DFT results

| formula | symmetry | theory | plasma frequency [eV] | rms Fermi velocity [×10⁵ m/s] | resistivity times mean free path [×10⁻¹⁶ Ω m²] | lowest plasma frequency [eV] | highest plasma frequency [eV] | resistivity times mean free path along best axis [×10⁻¹⁶ Ω m²] |
|---|---|---|---|---|---|---|---|---|
| Ga7Mn5Sc | Imm2 | r2SCAN meta-GGA | 1.66 | 1.79 | 35.1 | 1.40 | 1.79 | 31.0 |